We ran PBE0@PBE on trigonal CdZn2S3 [P3m1] (under biaxial strain of +2.4% in the (11-20) plane) and found that its calculated band gap is 3.03 eV.

We ran SCAN+rVV10 on tetragonal Rb2SeCl4IBr [I4mm] (under biaxial strain of -1.2% in the (110) plane) and found that its energy relative to the unstrained cell is 0.914 meV/atom and its mean in-plane stress, positive in tension is -0.346 GPa.